{"formula": "amorphous Si3N4 surface with 4.3 NH2 nm⁻² and 4.3 NH nm⁻²", "case": "reaction N-H* + MoO2Cl2 → N-MoO2Cl* + HCl at a full inhibitor layer of acetic acid (bound by AcOH + NH2* → C2H3O2* + NH3; 4.3 per nm²), lateral cell area: 1.16 nm²", "xc": "r2SCAN+rVV10", "remark": "one patch of a glass that a learned potential made; the slab has a lower form", "q_Bader of the reacting N atom at the transition state [e]": -1.94, "q_Bader of the reacting H atom at the transition state [e]": 0.43, "q_Bader of the reacting Mo atom at the transition state [e]": 2.50, "q_Bader of the reacting Cl atom at the transition state [e]": -0.58}